H at an interstitial site in amorphous In-Ga-Zn oxide (In:Ga:Zn = 3:1:1 at. ratio), number of atoms: 168, sample index: 8, Fermi level: CBM, reference: ½H2 by r²SCAN (remark: a learned potential made the glass; not checked against measurements) => E_form (q = +1, most stable site) -1.70 eV, minimum E_form over sites (q = -1, non-hydride structures omitted at q = -1) 1.24 eV
InAs (indium(III) arsenide), boron substituting for indium (B_In), defect charge q = 0, n_def = 1 × 10^20 cm^-3, T = 300 K, RTA solution by PBEsol (partly with r²SCAN force constants) + T-matrix and Boltzmann transport (remark: the same calculation in r2SCAN missed its lab check; the host's gap nearly or wholly closes in this functional) => phonon frequency at 50% thermal conductivity accumulation 0.86 THz, phonon mean free path (MFP) at which cumulative κ reaches 50% of the total 360 nm
GaP (gallium(III) phosphide), fluorine interstitial (F_i), defect charge -1, carrier-phonon scattering not included by r²SCAN + T-matrix and Boltzmann transport (remark: this method missed its lab check on dopants that give free carriers; the defect's scattering is probably a little low) => lattice thermal conductivity at 300 K for a defect concentration of 1 × 10¹⁷ cm⁻³ 103 W/m-K, lattice thermal conductivity at 300 K for a defect concentration of 1 × 10¹⁸ cm⁻³ 100 W/m-K, lattice heat conductivity for 1 × 10¹⁹ defects per cubic centimeter at 300 K 82.2 W/m-K, κ_L at 300 K with 1 × 10²⁰ defects/cm³ 47.3 W/m-K, lattice thermal conductivity at 300 K for a defect concentration of 1 × 10²¹ cm⁻³ 21.4 W/m-K
thermal ALD of Ir on Ir(111) using sequential pulses of Ir(acac)3, O2 and CH3OH, doses: 10 Pa for 2 s then 100 Pa for 10 s then 100 Pa for 10 s, with 5 s purges, acac: acetylacetonate by a mean-field microkinetic model on r²SCAN+rVV10//rev-vdW-DF2 (worse than guessing on published processes) (remark: this model missed its lab check; the model has no sink for the precursor's carbon, so any that stays limits growth; self-limited growth) => net Ir GPC at 300 °C 0.45 atoms/nm²
gas-phase dissociative ionization e⁻ + Ru(EtCp)(dmpd) → Ru(dmpd) + EtCp⁺ + 2 e⁻, dmpd: 2,4-dimethylpentadienyl by B2GP-PLYP-D3(BJ)//ωB97X-D3(BJ) (remark: not checked against measurements; a ground state's spin is unsure) => thermochemical reaction threshold ΔE(0 K) 13.61 eV
N on O's site in amorphous InGaZnO4 of low density (5.24 g/cm³), at an O site originally bonded to Ga at 1.83 Å, Zn at 1.98 Å, In at 2.05 Å, Fermi level at the conduction band minimum, against ½N2 and ½O2 by HSE06 (relaxed in HSE06) (remark: a learned potential made the glass; not checked against measurements, and a related check on crystals missed; one site in one model) => defect formation energy, q = +1 6.55 eV, defect formation energy, q = 0 4.60 eV, defect formation energy, q = -1 3.61 eV
4H-SiC (P63mc), interstitial C next to interstitial C, 4H polytype, charge 0, Cs symmetry, local vibrational mode: the 7th highest of 7, mostly of atoms other than the defect's C and C, in a phonon gap by r²SCAN (remark: its lab check passed, but had no case like this) => ν_harm 715 cm⁻¹, harmonic frequency with both ¹²C atoms of the defect replaced by ¹³C 714 cm⁻¹, harmonic LVM frequency ω with ¹³C instead of ¹²C at one neighbour 1.44 Å from the defect C atom 706 cm⁻¹
gas-phase electron-impact dissociative ionization GaCl2(NC4H8) + e⁻ → Cl⁺ + GaCl(NC4H8) + 2e⁻, ligand: pyrrolidino by r²SCAN-D4//ωB97X-D3(BJ) (remark: not checked against measurements) => thermochemical reaction threshold ΔE(0 K) 17.33 eV